Computed values

| Compound | Symmetry | Theory | Result |
|---|---|---|---|
| tetragonal CoFeTiSi | I-4m2 | PBEsol+DMFT | maximum long-time d-shell magnetic moment in the paramagnetic phase 0.502 μ_B; max. instantaneous d moment 1.691 μ_B; quasiparticle mass enhancement 1.761 |
| rhombohedral ordered TlGaS1.5Se0.5 | R3m | HISS | calculated bandgap 1.09 eV |